With DFT (r2SCAN), we obtain for the (120) face of CuMg₂AlS₄ (space group #31) a surface energy of 0.58 J/m². With DFT-PBEsol, we obtain for the (310) face of Y₂PtO₅ (space group #12) (remark: may be polar) a surface energy of 1.32 J/m². Calculations on the (121) face of Tl₂Ni₂O₇ (space group #74) (spin-restricted) with r2SCAN+U (remark: may be polar) yield a surface energy of 1.23 J/m². With r2SCAN+U, we obtain for the (11̄1) face of Na₅Mn₂GaF₁₂ (space group #2) a surface energy of 0.54 J/m².